DFT results

Pb3 Th5 (space group P6_3/mcm) / r²SCAN / bulk modulus 74 GPa
Tl2SeS (space group Fmmm) / r2SCAN+rVV10 / bulk modulus 32 GPa
Ca3FeRhO6 (space group R-3c) / r²SCAN / bulk modulus 136 GPa
Fe3Co4Ge (space group P4/nmm) / r²SCAN / bulk modulus 200 GPa